Computed values

electron-impact cracking of AsCl$_{2}$(NiPr$_{2}$) gas to AsCl$_{2}$⁺ + NiPr$_{2}$ + 2e⁻
functional: ωB97M-V//ωB97X-D3(BJ)
remark: not checked against measurements
thermochemical threshold energy at 0 K: 11.15 eV

the gas-phase dissociative ionization e⁻ + V(NtBu)F3 → V(NtBu)F2⁺ + F + 2 e⁻
functional: B2GP-PLYP-D3(BJ)//ωB97X-D3(BJ)
remark: not checked against measurements
thermochemical threshold energy at 0 K: 13.74 eV

electron-impact cracking of Nb(SiH$_{3}$)Cl$_{4}$ gas to Nb(SiH$_{3}$)Cl$_{3}$⁺ + Cl + 2e⁻
functional: CCSD(T)//ωB97X-D3(BJ)
remark: not checked against measurements
thermochemical threshold energy at 0 K: 10.94 eV

gas-phase dissociative ionization e⁻ + ScCl3(SMe2) → ScCl3 + Me2S⁺ + 2 e⁻
functional: CCSD(T)//ωB97X-D3(BJ)
remark: not checked against measurements
thermochemical threshold energy at 0 K: 10.07 eV